Calculated properties

## adsorbed Zr monomer on TiN(111) with a full NH overlayer that continues the N sublattice
r²SCAN+rVV10 results
remark: an idealized termination
d_min(adatom–N) at the saddle point of the lowest-energy hopping path: 1.92 Å
height h at the TS of the most favorable hop, above the top atom of the clean surface: 0.31 Å
Bader charge at the transition state of the lowest-barrier hop: 2.12 e
unsigned Hirshfeld spin moment of the adatom in the transition state for the easiest hop: 0.00 Bohr magnetons